Relaxed structures from a DFT study of these cases:
- HfCl4 adsorbed on a full inhibitor layer of (dimethylamino)dimethyl(octyl)silane (bound by SiMe2(nOct)(NMe2) → SiC12H28N* + ½ H2; 1.9 per nm²) on bare Ru(0001)
- the reaction HfCl4 → HfCl4* (between the inhibitors) at a full inhibitor layer of (dimethylamino)dimethyl(octyl)silane (bound by SiMe2(nOct)(NMe2) → SiC12H28N* + ½ H2; 1.9 per nm²) on bare Ru(0001)
- the reaction [C12H28NSi]* + HfCl4 → Cl* + [C12H28NSi]HfCl3* at a full inhibitor layer of (dimethylamino)dimethyl(octyl)silane (bound by SiMe2(nOct)(NMe2) → SiC12H28N* + ½ H2; 1.9 per nm²) on bare Ru(0001)
- HfCl4 adsorbed on a full inhibitor layer of (dimethylamino)dimethyl(octyl)silane (bound by SiMe2(nOct)(NMe2) → SiC12H28N* + ½ H2; 1.9 per nm²), less one molecule per cell, on bare Ru(0001)
- the reaction HfCl4 → HfCl3* + Cl* at a full inhibitor layer of (dimethylamino)dimethyl(octyl)silane (bound by SiMe2(nOct)(NMe2) → SiC12H28N* + ½ H2; 1.9 per nm²), less one molecule per cell, on bare Ru(0001)
- the reaction HfCl4 → HfCl4* (between the inhibitors) at a full inhibitor layer of (dimethylamino)dimethyl(octyl)silane (bound by SiMe2(nOct)(NMe2) → SiC12H28N* + ½ H2; 1.9 per nm²), less one molecule per cell, on bare Ru(0001)
- the reaction [C12H28NSi]* + HfCl4 → Cl* + [C12H28NSi]HfCl3* at a full inhibitor layer of (dimethylamino)dimethyl(octyl)silane (bound by SiMe2(nOct)(NMe2) → SiC12H28N* + ½ H2; 1.9 per nm²), less one molecule per cell, on bare Ru(0001)

They can include metastable forms and reference structures, such as a clean host or a free molecule. Learned potentials proposed many of the starting structures, and made any amorphous part.

A slab (C24Cl4H56HfN2Ru100Si2), relaxed in r2SCAN+rVV10 with the first 50 atoms held:
189
Lattice="13.485 0 0 -6.7425 11.6784 0 0 0 27.5" pbc="T T F"
Ru 0 1.557 6
Ru 2.697 1.557 6
Ru 5.394 1.557 6
Ru 8.091 1.557 6
Ru 10.788 1.557 6
Ru -1.349 3.893 6
Ru 1.348 3.893 6
Ru 4.045 3.893 6
Ru 6.742 3.893 6
Ru 9.439 3.893 6
Ru -2.697 6.229 6
Ru 0 6.229 6
Ru 2.697 6.229 6
Ru 5.394 6.229 6
Ru 8.091 6.229 6
Ru -4.046 8.564 6
Ru -1.349 8.564 6
Ru 1.348 8.564 6
Ru 4.045 8.564 6
Ru 6.742 8.564 6
Ru -5.394 10.9 6
Ru -2.697 10.9 6
Ru 0 10.9 6
Ru 2.697 10.9 6
Ru 5.394 10.9 6
Ru 1.348 0.779 8.126
Ru 4.045 0.779 8.126
Ru 6.742 0.779 8.126
Ru 9.439 0.779 8.126
Ru 12.136 0.779 8.126
Ru 0 3.114 8.126
Ru 2.697 3.114 8.126
Ru 5.394 3.114 8.126
Ru 8.091 3.114 8.126
Ru 10.788 3.114 8.126
Ru -1.349 5.45 8.126
Ru 1.348 5.45 8.126
Ru 4.045 5.45 8.126
Ru 6.742 5.45 8.126
Ru 9.439 5.45 8.126
Ru -2.697 7.786 8.126
Ru 0 7.786 8.126
Ru 2.697 7.786 8.126
Ru 5.394 7.786 8.126
Ru 8.091 7.786 8.126
Ru -4.046 10.121 8.126
Ru -1.349 10.121 8.126
Ru 1.348 10.121 8.126
Ru 4.045 10.121 8.126
Ru 6.742 10.121 8.126
Ru 2.694 1.549 10.244
Ru 5.38 1.546 10.233
Ru 10.786 1.55 10.242
Ru -1.338 3.901 10.247
Ru 4.031 3.895 10.245
Ru 9.431 3.895 10.247
Ru -2.691 6.236 10.224
Ru 2.701 6.216 10.206
Ru 5.392 6.235 10.228
Ru 1.345 8.566 10.238
Ru -5.393 10.9 10.248
Ru -0.002 1.562 10.252
Ru 8.097 1.555 10.254
Ru 1.347 3.903 10.278
Ru 6.753 3.888 10.269
Ru 0.024 6.22 10.253
Ru 8.091 6.225 10.266
Ru -4.046 8.561 10.265
Ru -1.347 8.574 10.254
Ru 4.05 8.567 10.263
Ru 6.751 8.561 10.253
Ru -2.696 10.897 10.266
Ru -0.006 10.899 10.265
Ru 2.697 10.905 10.251
Ru 5.397 10.897 10.262
Ru 9.457 0.75 12.289
Ru 12.126 0.74 12.279
Ru 1.369 0.762 12.286
Ru 6.734 0.784 12.298
Ru 2.707 3.077 12.294
Ru 5.353 3.093 12.286
Ru 10.793 3.123 12.279
Ru 6.664 5.43 12.338
Ru -1.353 5.476 12.289
Ru 4.058 5.457 12.33
Ru 9.505 5.453 12.308
Ru -2.673 7.75 12.29
Ru -0.017 7.773 12.276
Ru 2.695 7.813 12.321
Ru 5.4 7.837 12.286
Ru -4.062 10.143 12.285
Ru 1.377 10.13 12.284
Ru 4.053 10.131 12.306
Ru 6.721 10.133 12.292
Ru 4.074 0.779 12.375
Ru -0.025 3.067 12.391
Ru 8.131 3.111 12.354
Ru 8.085 7.816 12.374
Ru -1.348 10.082 12.378
Ru 1.322 5.408 12.524
C 2.752 6.255 13.721
H 2.587 7.435 14.047
C 5.334 1.189 14.112
H 6.476 1.001 14.184
H 5.25 2.202 14.555
N -0.213 2.933 14.575
H -2.132 3.838 14.594
Hf 8.449 5.566 14.635
H 0.444 8.742 14.646
Si 0.77 4.497 14.683
Cl 5.991 5.265 14.727
H 3.16 5.932 14.68
H -1.736 7.926 14.71
N -1.265 9.985 14.671
H 0.81 10.482 14.682
H -0.165 0.835 14.81
H 1.426 1.626 14.775
H 11.364 2.062 14.796
Cl 8.454 3.06 14.803
Cl 7.903 8.008 14.844
H -3.132 9 14.933
H -4.353 11.08 14.983
C 0.397 1.723 15.131
C -1.601 2.994 15.051
H -1.288 5.856 15.123
C 0.132 9.707 15.065
C -2.082 8.857 15.176
H 3.652 9.543 15.23
H 3.131 3.92 15.344
H 4.003 11.259 15.297
Si -1.895 11.557 15.361
C -0.349 5.661 15.645
H 0.159 6.621 15.765
C -3.692 11.372 15.804
C 2.201 4.101 15.901
C 3.819 10.378 15.919
H 7.663 0.507 16.093
H -1.651 3.131 16.138
H 2.712 0.663 16.183
H 0.398 1.749 16.23
H 0.247 9.654 16.156
H -1.979 8.739 16.264
H 5.871 9.839 16.29
H 1.995 3.171 16.44
H 2.3 6.202 16.442
H 3.649 7.712 16.523
H 2.888 10.548 16.471
H -0.599 5.28 16.64
Cl 9.834 5.716 16.571
H -3.802 10.651 16.618
H 6.897 1.932 16.719
H 5.345 7.333 16.711
C 7.072 0.876 16.941
H 4.546 4.934 16.946
C 2.409 5.228 16.928
C 4.979 10.107 16.871
C 5.721 0.164 17.014
H 9.723 1.207 17.063
C 4.449 7.634 17.267
H 5.225 11.029 17.41
H -0.926 10.871 17.52
H 5.034 0.741 17.645
H 1.603 5.194 17.668
C 3.755 5.203 17.653
H 11.987 1.648 17.893
H 9.042 2.598 17.871
C 4.683 9.005 17.89
C 9.257 1.531 18.003
C 7.948 0.769 18.184
C 4.098 6.553 18.29
H 3.743 4.416 18.415
H 1.42 11.389 18.388
H 3.796 9.292 18.472
H 0.888 2.157 18.637
H 11.388 3.119 18.635
H 5.51 8.938 18.605
C 11.582 2.056 18.829
H 3.25 6.892 18.899
H 4.94 6.431 18.98
H 7.407 1.146 19.06
C 10.264 1.353 19.131
H 10.452 0.283 19.29
H 0.3 3.669 19.33
C 0.46 2.607 19.538
C -0.848 1.925 19.918
H 12.818 0.863 20.12
H 9.847 1.735 20.07
H 1.207 2.531 20.331
H -1.232 2.353 20.85

A slab (C24Cl4H56HfN2Ru100Si2), relaxed in r2SCAN+rVV10 with the first 50 atoms held:
189
Lattice="13.485 0 0 -6.7425 11.6784 0 0 0 27.5" pbc="T T F"
Ru 0 1.557 6
Ru 2.697 1.557 6
Ru 5.394 1.557 6
Ru 8.091 1.557 6
Ru 10.788 1.557 6
Ru -1.349 3.893 6
Ru 1.348 3.893 6
Ru 4.045 3.893 6
Ru 6.742 3.893 6
Ru 9.439 3.893 6
Ru -2.697 6.229 6
Ru 0 6.229 6
Ru 2.697 6.229 6
Ru 5.394 6.229 6
Ru 8.091 6.229 6
Ru -4.046 8.564 6
Ru -1.349 8.564 6
Ru 1.348 8.564 6
Ru 4.045 8.564 6
Ru 6.742 8.564 6
Ru -5.394 10.9 6
Ru -2.697 10.9 6
Ru 0 10.9 6
Ru 2.697 10.9 6
Ru 5.394 10.9 6
Ru 1.348 0.779 8.126
Ru 4.045 0.779 8.126
Ru 6.742 0.779 8.126
Ru 9.439 0.779 8.126
Ru 12.136 0.779 8.126
Ru 0 3.114 8.126
Ru 2.697 3.114 8.126
Ru 5.394 3.114 8.126
Ru 8.091 3.114 8.126
Ru 10.788 3.114 8.126
Ru -1.349 5.45 8.126
Ru 1.348 5.45 8.126
Ru 4.045 5.45 8.126
Ru 6.742 5.45 8.126
Ru 9.439 5.45 8.126
Ru -2.697 7.786 8.126
Ru 0 7.786 8.126
Ru 2.697 7.786 8.126
Ru 5.394 7.786 8.126
Ru 8.091 7.786 8.126
Ru -4.046 10.121 8.126
Ru -1.349 10.121 8.126
Ru 1.348 10.121 8.126
Ru 4.045 10.121 8.126
Ru 6.742 10.121 8.126
Ru 2.697 1.547 10.242
Ru 5.381 1.547 10.227
Ru 10.794 1.545 10.24
Ru 8.093 1.551 10.236
Ru 4.029 3.894 10.242
Ru 9.428 3.904 10.227
Ru -2.691 6.236 10.236
Ru 2.704 6.217 10.201
Ru 5.401 6.239 10.246
Ru 1.344 8.564 10.242
Ru 6.747 8.559 10.244
Ru -5.392 10.898 10.248
Ru 2.698 10.893 10.25
Ru -0.007 1.568 10.258
Ru -1.338 3.902 10.262
Ru 1.344 3.906 10.277
Ru 6.742 3.902 10.261
Ru 0.025 6.219 10.264
Ru 8.091 6.229 10.279
Ru -4.04 8.557 10.267
Ru -1.346 8.57 10.255
Ru 4.054 8.569 10.266
Ru -2.695 10.896 10.264
Ru -0.002 10.895 10.259
Ru 5.395 10.903 10.262
Ru 12.145 0.742 12.283
Ru 1.361 0.756 12.287
Ru 6.718 0.79 12.278
Ru 9.443 0.777 12.302
Ru 2.717 3.093 12.283
Ru 5.351 3.1 12.282
Ru 8.118 3.111 12.287
Ru 10.769 3.118 12.288
Ru 9.505 5.449 12.329
Ru -1.354 5.469 12.306
Ru 4.077 5.451 12.324
Ru -2.669 7.753 12.301
Ru -0.013 7.772 12.281
Ru 2.707 7.817 12.321
Ru 5.404 7.831 12.29
Ru -4.046 10.146 12.283
Ru 1.368 10.116 12.283
Ru 4.062 10.122 12.302
Ru 6.712 10.14 12.289
Ru 4.081 0.782 12.366
Ru -0.003 3.082 12.393
Ru 6.674 5.416 12.385
Ru 8.093 7.857 12.398
Ru -1.341 10.082 12.382
Ru 1.35 5.417 12.546
C 2.804 6.265 13.729
C 5.347 1.23 14.091
H 2.637 7.43 14.063
H 6.496 1.077 14.153
Cl 9.261 2.27 14.264
H 5.24 2.243 14.529
H 0.561 0.855 14.576
N 0.071 2.912 14.586
Hf 8.466 6.014 14.567
H 0.539 8.804 14.649
H 0.889 10.551 14.626
H 1.964 1.965 14.673
Si 0.829 4.587 14.724
H 3.256 5.926 14.664
N -1.18 10.033 14.692
H -1.625 7.974 14.778
Cl 6.322 4.95 14.878
Cl 7.897 8.345 14.891
C 0.932 1.808 15.001
H 11.85 1.765 15.037
H -1.918 3.518 14.984
H -3.024 9.036 15.012
C 0.23 9.778 15.049
H -1.366 5.766 15.069
H 3.611 9.729 15.127
H -4.253 11.115 15.098
C -1.969 8.906 15.238
H 3.847 11.465 15.18
C -1.212 2.746 15.279
Si -1.797 11.611 15.374
H 3.132 4.021 15.578
C -0.435 5.64 15.628
H -0.002 6.635 15.766
C 3.773 10.573 15.807
C -3.566 11.398 15.899
C 2.187 4.327 16.049
H 5.864 10.122 16.018
H 7.853 0.515 16.071
H 0.92 1.692 16.093
H 0.381 9.76 16.137
H 2.846 0.672 16.318
H -1.841 8.815 16.326
H -1.061 2.801 16.363
H 2.336 6.472 16.377
H 2.878 10.676 16.43
H 7.102 2.027 16.488
Cl 9.714 5.439 16.502
H 5.295 7.57 16.528
H 3.608 8.033 16.511
H -0.687 5.24 16.615
H 1.888 3.483 16.682
C 5.016 10.375 16.665
H -3.633 10.656 16.699
C 7.244 0.999 16.842
H 4.547 5.221 16.945
C 5.88 0.314 16.97
C 2.422 5.547 16.954
H 9.943 1.242 17.144
C 4.477 7.928 17.168
H 5.273 11.32 17.157
H -0.768 11.062 17.548
H 5.212 0.947 17.57
H 9.239 2.753 17.67
C 3.777 5.53 17.66
H 1.622 5.604 17.7
C 4.833 9.297 17.733
C 9.399 1.712 17.973
C 8.053 1.018 18.135
H 12.15 1.704 18.19
C 4.177 6.886 18.242
H 5.743 9.216 18.338
H 3.765 4.766 18.445
H 4.036 9.616 18.419
H 1.47 11.662 18.471
H 11.522 3.297 18.566
H 7.472 1.508 18.927
H 5.06 6.764 18.88
H 3.377 7.258 18.895
C 11.647 2.285 18.973
H 0.947 2.29 19.101
C 10.274 1.675 19.221
H 0.357 3.919 19.431
H 10.394 0.636 19.555
C 0.445 2.912 19.848
H 9.774 2.206 20.04
C -0.928 2.345 20.192
H 12.667 1.339 20.613
H 1.095 2.969 20.723
H -1.398 2.954 20.971

A slab (C24Cl4H56HfN2Ru100Si2), relaxed in r2SCAN+rVV10 with the first 50 atoms held:
189
Lattice="13.485 0 0 -6.7425 11.6784 0 0 0 27.5" pbc="T T F"
Ru 0 1.557 6
Ru 2.697 1.557 6
Ru 5.394 1.557 6
Ru 8.091 1.557 6
Ru 10.788 1.557 6
Ru -1.349 3.893 6
Ru 1.348 3.893 6
Ru 4.045 3.893 6
Ru 6.742 3.893 6
Ru 9.439 3.893 6
Ru -2.697 6.229 6
Ru 0 6.229 6
Ru 2.697 6.229 6
Ru 5.394 6.229 6
Ru 8.091 6.229 6
Ru -4.046 8.564 6
Ru -1.349 8.564 6
Ru 1.348 8.564 6
Ru 4.045 8.564 6
Ru 6.742 8.564 6
Ru -5.394 10.9 6
Ru -2.697 10.9 6
Ru 0 10.9 6
Ru 2.697 10.9 6
Ru 5.394 10.9 6
Ru 1.348 0.779 8.126
Ru 4.045 0.779 8.126
Ru 6.742 0.779 8.126
Ru 9.439 0.779 8.126
Ru 12.136 0.779 8.126
Ru 0 3.114 8.126
Ru 2.697 3.114 8.126
Ru 5.394 3.114 8.126
Ru 8.091 3.114 8.126
Ru 10.788 3.114 8.126
Ru -1.349 5.45 8.126
Ru 1.348 5.45 8.126
Ru 4.045 5.45 8.126
Ru 6.742 5.45 8.126
Ru 9.439 5.45 8.126
Ru -2.697 7.786 8.126
Ru 0 7.786 8.126
Ru 2.697 7.786 8.126
Ru 5.394 7.786 8.126
Ru 8.091 7.786 8.126
Ru -4.046 10.121 8.126
Ru -1.349 10.121 8.126
Ru 1.348 10.121 8.126
Ru 4.045 10.121 8.126
Ru 6.742 10.121 8.126
Ru 5.395 1.567 10.238
Ru 10.789 1.551 10.247
Ru 0.003 6.222 10.246
Ru 2.696 6.214 10.236
Ru 8.096 6.225 10.227
Ru -1.36 8.567 10.199
Ru 1.337 8.567 10.236
Ru 4.059 8.565 10.242
Ru -5.391 10.906 10.249
Ru -2.695 10.895 10.249
Ru 2.695 10.899 10.247
Ru -0.002 1.558 10.254
Ru 2.69 1.568 10.267
Ru 8.096 1.564 10.25
Ru -1.329 3.896 10.25
Ru 1.354 3.897 10.254
Ru 4.033 3.896 10.262
Ru 6.742 3.89 10.258
Ru 9.442 3.893 10.264
Ru -2.693 6.226 10.257
Ru 5.394 6.226 10.262
Ru -4.05 8.566 10.253
Ru 6.748 8.56 10.257
Ru -0.003 10.885 10.252
Ru 5.39 10.899 10.254
Ru 1.345 0.741 12.292
Ru 12.115 0.74 12.283
Ru 4.048 0.766 12.31
Ru 6.756 0.774 12.312
Ru 9.449 0.773 12.307
Ru 2.723 3.118 12.338
Ru 8.098 3.082 12.297
Ru 10.776 3.104 12.286
Ru 5.395 3.15 12.293
Ru 4.086 5.425 12.303
Ru 6.744 5.445 12.328
Ru 9.471 5.448 12.326
Ru -1.373 5.452 12.293
Ru -2.627 7.804 12.28
Ru 0.038 7.77 12.344
Ru 2.701 7.79 12.319
Ru 5.375 7.81 12.29
Ru 8.098 7.783 12.318
Ru -4.078 10.112 12.295
Ru 1.384 10.149 12.296
Ru 4.05 10.129 12.301
Ru 6.743 10.119 12.297
Ru -0.021 3.063 12.39
Ru -1.359 10.16 12.367
Ru 1.324 5.483 12.555
C 1.316 7.112 13.825
C -1.375 11.566 14.019
H 2.395 7.581 14.092
H 4.47 0.59 14.207
H 6.276 0.582 14.207
Cl 8.204 6.24 14.289
H -1.64 8.023 14.483
H -4.015 9.322 14.457
N -0.099 2.911 14.583
H 3.333 3.006 14.563
Si 1.108 4.304 14.621
H 11.326 2.47 14.727
H 1.315 1.345 14.751
H -1.771 4.199 14.792
H 0.902 7.181 14.831
H -0.38 0.844 14.913
H 3.576 5.569 14.956
H 5.645 7.02 15.028
H 6.537 9.406 14.967
C -1.438 3.209 15.112
H 5.596 4.277 15.139
H 0.928 9.822 15.083
C 0.339 1.635 15.159
H 9.095 0.087 15.308
C 2.757 3.607 15.299
H 4.083 9.419 15.391
H -2.928 7.304 15.487
C -2.071 7.981 15.515
C -3.873 9.622 15.52
H 4.714 11.05 15.471
H -4.133 10.672 15.649
C 3.604 4.799 15.745
Si -1.262 10.725 15.67
H 7.821 1.098 15.93
H -0.541 5.643 15.993
N -2.482 9.346 15.957
C 6.167 9.524 16
C 0.42 10.006 16.042
C 4.751 10.074 15.959
H 2.571 2.928 16.143
C 5.064 4.521 16.071
C 5.445 7.071 16.109
H -4.6 8.992 16.073
C 8.627 0.419 16.244
H -1.447 3.162 16.209
C 0.451 5.221 16.161
H 4.382 7.313 16.205
H -1.287 7.588 16.171
H 0.418 1.71 16.255
H 10.537 1.386 16.499
H 1.114 6.021 16.491
H 0.295 9.021 16.501
H 6.823 10.26 16.485
H 3.131 5.26 16.62
H 5.145 3.639 16.72
H 7.324 7.853 16.735
C 6.279 8.187 16.726
H 3.854 0.546 16.847
H 5.48 1.191 16.83
H 8.846 3.179 16.84
H 6.817 5.561 16.77
C 5.733 5.717 16.755
C 1.312 10.871 16.947
C 4.906 0.27 16.968
H 0.368 4.504 16.985
H 4.35 10.182 16.971
C 9.645 1.193 17.098
H 2.149 10.254 17.289
C 9.136 2.515 17.666
H 5.413 5.757 17.806
H 5.998 8.314 17.781
H 9.977 0.556 17.927
H 0.771 11.17 17.851
Hf -3.023 8.798 17.956
H -1.679 11.632 18.003
H 7.098 1.956 18.076
H 9.956 3.02 18.191
Cl 9.595 6.666 18.189
H 7.425 4.434 18.525
C 7.959 2.359 18.621
Cl -4.489 10.3 18.918
Cl -1.039 8.844 19.131
C 7.55 3.664 19.291
H 8.206 1.614 19.389
H 5.431 3.247 19.456
H 8.367 4.008 19.936
C 6.266 3.539 20.099
H 6 4.482 20.581
H 6.362 2.78 20.879

A slab (C24Cl4H56HfN2Ru100Si2), relaxed in r2SCAN+rVV10 with the first 50 atoms held:
189
Lattice="13.485 0 0 -6.7425 11.6784 0 0 0 27.5" pbc="T T F"
Ru 0 1.557 6
Ru 2.697 1.557 6
Ru 5.394 1.557 6
Ru 8.091 1.557 6
Ru 10.788 1.557 6
Ru -1.349 3.893 6
Ru 1.348 3.893 6
Ru 4.045 3.893 6
Ru 6.742 3.893 6
Ru 9.439 3.893 6
Ru -2.697 6.229 6
Ru 0 6.229 6
Ru 2.697 6.229 6
Ru 5.394 6.229 6
Ru 8.091 6.229 6
Ru -4.046 8.564 6
Ru -1.349 8.564 6
Ru 1.348 8.564 6
Ru 4.045 8.564 6
Ru 6.742 8.564 6
Ru -5.394 10.9 6
Ru -2.697 10.9 6
Ru 0 10.9 6
Ru 2.697 10.9 6
Ru 5.394 10.9 6
Ru 1.348 0.779 8.126
Ru 4.045 0.779 8.126
Ru 6.742 0.779 8.126
Ru 9.439 0.779 8.126
Ru 12.136 0.779 8.126
Ru 0 3.114 8.126
Ru 2.697 3.114 8.126
Ru 5.394 3.114 8.126
Ru 8.091 3.114 8.126
Ru 10.788 3.114 8.126
Ru -1.349 5.45 8.126
Ru 1.348 5.45 8.126
Ru 4.045 5.45 8.126
Ru 6.742 5.45 8.126
Ru 9.439 5.45 8.126
Ru -2.697 7.786 8.126
Ru 0 7.786 8.126
Ru 2.697 7.786 8.126
Ru 5.394 7.786 8.126
Ru 8.091 7.786 8.126
Ru -4.046 10.121 8.126
Ru -1.349 10.121 8.126
Ru 1.348 10.121 8.126
Ru 4.045 10.121 8.126
Ru 6.742 10.121 8.126
Ru 5.396 1.567 10.238
Ru 8.098 1.566 10.248
Ru 10.789 1.552 10.245
Ru 1.352 3.897 10.248
Ru 0.002 6.223 10.249
Ru 2.696 6.215 10.235
Ru 8.096 6.226 10.23
Ru -1.361 8.567 10.2
Ru 1.337 8.568 10.236
Ru 4.059 8.564 10.242
Ru -2.695 10.895 10.247
Ru 2.695 10.899 10.246
Ru -0.004 1.558 10.252
Ru 2.691 1.568 10.261
Ru -1.328 3.897 10.253
Ru 4.035 3.895 10.258
Ru 6.744 3.891 10.258
Ru 9.443 3.895 10.267
Ru -2.693 6.225 10.263
Ru 5.395 6.226 10.263
Ru -4.05 8.565 10.256
Ru 6.749 8.56 10.258
Ru -5.389 10.903 10.251
Ru -0.002 10.886 10.251
Ru 5.391 10.901 10.254
Ru 1.35 0.743 12.288
Ru 12.108 0.742 12.278
Ru 4.051 0.774 12.311
Ru 6.756 0.776 12.31
Ru 9.449 0.775 12.304
Ru 2.734 3.127 12.313
Ru 8.104 3.082 12.299
Ru 10.777 3.113 12.287
Ru 5.385 3.152 12.294
Ru -1.379 5.447 12.303
Ru 4.083 5.418 12.306
Ru 6.741 5.442 12.332
Ru 9.468 5.446 12.337
Ru -2.625 7.802 12.283
Ru 0.036 7.772 12.345
Ru 2.698 7.788 12.315
Ru 5.375 7.811 12.291
Ru 8.097 7.784 12.324
Ru -4.073 10.105 12.296
Ru 1.384 10.15 12.296
Ru 4.051 10.128 12.299
Ru 6.742 10.115 12.297
Ru -0.002 3.049 12.396
Ru -1.357 10.162 12.366
Ru 1.318 5.481 12.543
C 1.316 7.106 13.823
C -1.361 11.592 14.006
H 2.393 7.58 14.086
H 4.481 0.614 14.203
H 6.286 0.623 14.183
Cl 8.166 6.244 14.3
H -1.595 8.066 14.549
H -3.995 9.419 14.476
H 1.713 1.499 14.637
N 0.022 2.775 14.58
Si 0.987 4.35 14.631
H 0.137 0.678 14.775
H 11.594 1.917 14.807
H 3.251 3.232 14.832
H 0.904 7.181 14.828
H -1.867 3.684 14.866
H 3.524 5.763 14.883
H 6.627 9.604 14.97
H 0.952 9.855 15
C 0.705 1.571 15.065
C -1.323 2.786 15.165
H 5.709 7.17 15.157
H 9.056 0.307 15.281
H 4.175 9.804 15.32
H 4.898 11.394 15.411
C 2.634 3.889 15.47
H 5.47 4.568 15.508
H -2.96 7.404 15.487
C -3.843 9.738 15.533
C -2.079 8.045 15.553
H -4.07 10.797 15.641
H -0.943 5.572 15.708
Si -1.207 10.768 15.661
H 9.552 3.032 15.761
C 3.43 5.149 15.793
C 4.867 10.42 15.904
H 7.645 1.068 15.953
C 0.044 5.236 16.03
N -2.459 9.428 15.971
C 6.244 9.788 15.99
C 0.474 10.016 15.98
H 4.342 7.73 16.097
H -4.587 9.142 16.101
C 8.542 0.504 16.233
H 0.793 1.585 16.162
C 5.377 7.384 16.183
H -1.276 2.741 16.261
H 7.229 3.135 16.309
C 4.826 4.887 16.339
H -1.353 7.62 16.255
H 2.435 3.328 16.395
H 0.596 6.094 16.419
H 0.357 9.019 16.414
H 2.868 5.764 16.507
H 6.936 10.497 16.462
C 9.31 2.865 16.818
H 7.271 8.086 16.847
C 6.249 8.481 16.776
H 3.969 0.637 16.852
H 5.613 1.236 16.851
H -0.095 4.542 16.865
H 8.006 4.551 16.948
H 4.448 10.555 16.905
C 1.387 10.865 16.875
C 5.012 0.329 16.97
H 4.79 4.05 17.047
C 5.428 6.11 17.023
H 10.458 1.055 17.051
C 9.416 1.375 17.134
C 7.93 3.468 17.083
H 2.279 10.283 17.123
H 6.47 5.904 17.291
H 10.063 3.411 17.398
H 5.935 8.681 17.81
H 0.888 11.072 17.83
H 4.901 6.293 17.97
Hf -2.995 8.968 17.989
H -1.587 11.677 18.003
H 9.136 1.205 18.181
Cl -3.941 6.876 18.227
H 7.156 2.085 18.549
C 7.343 3.162 18.46
H 6.363 3.64 18.538
Cl -4.418 10.522 18.936
Cl -0.997 8.944 19.141
H 9.196 3.144 19.611
C 8.212 3.619 19.625
H 8.368 4.699 19.593
H 7.745 3.38 20.582
